r²SCAN molecular dynamics run on (111) face of silicon with one hydrogen atom bonded to each outermost atom, recoil ejection of H from the surface, kick 25° from the outward normal at a random open azimuth to the H atom, which has 1 H-Si bond to the surface and is outermost, 1.15 nm² cell at 0 K, one trajectory after a recoil of 3.886 eV finished: atomic-sphere magnetic moment of the H at t = 2.46 fs = 0.00 μB, atomic-sphere magnetic moment of the H at t = 5.24 fs = 0.00 μB, atomic-sphere magnetic moment of the H at t = 10.72 fs = 0.34 μB, atomic-sphere magnetic moment of the H at t = 18.07 fs = 0.37 μB, atomic-sphere magnetic moment of the H at t = 27.63 fs = 0.38 μB
r²SCAN molecular dynamics run on GaN(0001), with H on three in four of the top Ga atoms, recoil ejection of H from the surface, kick along the outward normal to the H atom, which has 1 H-Ga bond to the surface and is outermost, 1.05 nm² cell at 0 K, one trajectory after a recoil of 3.63 eV finished: atomic-sphere magnetic moment of the H at t = 2.15 fs = 0.00 μB, atomic-sphere magnetic moment of the H at t = 4.93 fs = 0.00 μB, atomic-sphere magnetic moment of the H at t = 9.04 fs = 0.31 μB, atomic-sphere magnetic moment of the H at t = 13.83 fs = 0.34 μB